Simulation summary

formula & case & functional & remark & isotropic ¹H hyperfine coupling, mean over the 3 sites where it's bonded to 2 In [MHz] & mean isotropic hyperfine coupling constant of ¹H over the 3 sites bonded to 1 In and 1 Ga [MHz] & mean isotropic hyperfine coupling constant of ¹H over the 6 sites bonded to 1 In and 1 Zn [MHz] & isotropic ¹H hyperfine coupling, mean over the 6 sites where it's bonded to 2 Zn [MHz] \\
\hline
amorphous InGaZnO4 & H that isn't a hydroxyl's at an O vacancy holding one H (charge 0; with one electron trapped on metals) & r²SCAN & not checked against measurements; a learned potential made the glass; such forms are almost never the stable ones; most sites may ionize in a larger cell; some sites aren't minima in HSE06; some sites ionize in HSE06; some sites have a separate and much higher structure than the next lower charge's & 81 & 80 & 60 & 66 \\